With time-dependent LDA, we obtain for CrCs2Cl6 (Fm-3m, no. 225) a main peak of electron energy loss by TDDFT of 22.9 eV.